Cu2NiSc3(010) in Cmmm, orthorhombic, 20.2-Å-thick slab by HSE => E_vac − E_F 3.48 eV